With HSE06 hybrid DFT, we obtain for interstitial O in a non-crystalline In-Ga-Zn mixed oxide (In:Ga:Zn = 4:1:1 by moles of metal) (site whose q = 0 relaxed structure is a peroxide, In–O distances 2.15 and 2.37 Å to one O and 2.15, 2.28 and 2.38 Å to its partner) (remark: a learned potential made the glass; not checked against measurements, and a related check on crystals missed; a single hole may be bound too weakly; one site in one model) a transition level below conduction band (0/-1) of -0.07 eV, a transition level below conduction band (-1/-2) of 0.91 eV, a transition level above valence band (0/-1) of 2.24 eV and a transition level above valence band (-1/-2) of 1.27 eV.

With ωB97M-V/SMD//B3LYP-D4, we obtain for the aqueous cleavage of the Si-Si bond of SiH3-SiH3 (a cluster model of silicon) by water (helped by HF) (explicit solvation by 3 extra waters, 1 molar etchant, direct channel, not via an adduct) (remark: this method missed its lab check) a gas-phase electronic part of the Gibbs energy barrier at 25 °C of 167.7 kJ/mol, a continuum solvation part of the Gibbs energy barrier at 25 °C of -68.1 kJ/mol, a zero-point part of the Gibbs energy barrier at 25 °C of -7.7 kJ/mol, a thermal enthalpy part of the Gibbs energy barrier at 25 °C of 0.6 kJ/mol and an entropic (-TΔS) part of the Gibbs energy barrier at 25 °C of 44.8 kJ/mol.

With HSE06 on r²SCAN geometries, we obtain for an O atom (bonded to 3 In and 1 Zn; 3.13 Å from the defect) at an O vacancy holding one H (charge -1; as H on metal; the missing O was bonded to 1 In, 1 Ga and 1 Zn; nearest metals In at 1.6 Å, Ga at 1.7 Å, Zn at 2.5 Å, Zn at 2.7 Å and Ga at 3.7 Å) in amorphous-phase InGaZnO$_4$ (remark: such values missed their lab check; a learned potential made the glass; metals trap two of the electrons, and in HSE06 such forms are almost never as stable as charge +1; the sign means little, as η is near 1) a quadrupole coupling C_Q of ¹⁷O of -2.68 MHz.

With HSE06 hybrid DFT, we obtain for the ($\mathrm{H_{i}}$–$\mathrm{O_{i}}$) defect complex in zincblende Si$_{0.5}$Ge$_{0.5}$ (ordered alloy, ground-state structure in each charge state) (remark: not checked against measurements) a transition level above valence band (+1/-1) of 0.67 eV, a pressure coefficient of the transition level's height above the valence band (+1/-1) of -16 meV/GPa and a pressure coefficient of the transition level's depth below the conduction band (+1/-1) of -2 meV/GPa.